DFT results

According to PBE, In4S4TeSe (P1) has a mass density of 5.247 g/cm3, a mean nearest-neighbour (NN) spacing of 2.623 Å, a lattice parameter a of 6.792 Å, a b lattice parameter of 6.890 Å, a unit cell dimension c of 7.244 Å and an average distance from Se to its 4 nearest neighbors of 2.789 Å. According to revTPSS, cotunnite-type calcium fluoride has a calculated energy band gap of 8.06 eV. Experiment gives CaF2 (Fm-3m) a band gap of 12.2 eV. According to vdW-DF-cx, the zirconium germanate (001) surface (I4_1/a) (7.9 Å thick layer) (remark: doubtful: it includes the strain energy of another functional's geometry) has a surface energy of 1.36 J/m2. At the PBE+D3(BJ) level, AlKTe2 (I4/mcm) shows a volume of 31.1 A^3/atom. According to LDA, a neutral Cu-on-Al antisite defect in Al2CoCu (P4/mmm) (periodic cell with 32 atoms) has an average outward displacement of the defect's nearest neighbors of -0.009 Å and a largest host-atom relaxation distance of 0.055 Å. At the PBE+D3(BJ) level, a neutral vacant N site (site 4 of 4) in GeSi2N4 (P2_1/m) (periodic cell with 28 atoms) shows a calculated widest DOS gap near the Fermi level E_F of 1.247 eV and a calculated ε(lowest unoccupied) − ε(highest occupied) of 0.000 eV. According to r2SCAN, PdCs2I6 (I4/mmm) has a volume of 42.6 A^3/atom. At the rev-vdW-DF2 level, a sheet of GeSb2Se2Te2 (R3m) (1 layer) shows a formation energy per atom of -0.11 eV/atom.